Calculated properties

r2SCAN meta-GGA gives Ba4 Nb1 O12 Pd3 in R-3m a density of states at the Fermi level of 0.18 per eV per atom.
r2SCAN meta-GGA predicts that Ag1 Nb2 Ni9 in P4/mmm has a density of states at the Fermi level of 0.26 per eV per atom.
r2SCAN meta-GGA gives Ga8 La3 Zn3 in C2/m a density of states at the Fermi level of 0.34 per eV per atom.
r2SCAN meta-GGA predicts that 3R-La2Ni7 has a density of states at the Fermi level of 0.66 per eV per atom.
r2SCAN+rVV10 gives Co1 Cr1 Se2 in Pmm2 a density of states at the Fermi level of 0.29 per eV per atom.
r2SCAN meta-GGA predicts that Nb2 Pt1 Ti1 in Ama2 has a density of states at the Fermi level of 0.59 per eV per atom.
r2SCAN+rVV10 predicts that Nd2 Sb1 in I4/mmm has a density of states at the Fermi level of 0.84 per eV per atom.
r2SCAN meta-GGA gives Co1 Ge1 Li1 in P4/nmm a density of states at the Fermi level of 0.28 per eV per atom.
r2SCAN meta-GGA predicts that Al2 Au3 Sr3 in Cmcm has a density of states at the Fermi level of 0.45 per eV per atom.
r2SCAN meta-GGA predicts that La1 Ni1 Sn3 in Cmmm has a density of states at the Fermi level of 0.31 per eV per atom.
r2SCAN meta-GGA predicts that Ba1 Ni3 S3 in P63/m has a density of states at the Fermi level of 0.35 per eV per atom.
r2SCAN meta-GGA predicts that Au5 Cu4 V1 in P4/mmm has a density of states at the Fermi level of 0.37 per eV per atom.
r2SCAN meta-GGA predicts that Co3 Ir1 in I4/mmm has a density of states at the Fermi level of 0.73 per eV per atom.
r2SCAN meta-GGA gives Hf1 Ir1 Rh1 Zr1 in F-43m a density of states at the Fermi level of 0.85 per eV per atom.
r2SCAN meta-GGA predicts that Fe1 Ni4 Pt1 in C2/m has a density of states at the Fermi level of 0.59 per eV per atom.
r2SCAN meta-GGA gives LaIrPtAl5 in Imm2 a density of states at the Fermi level of 0.31 per eV per atom.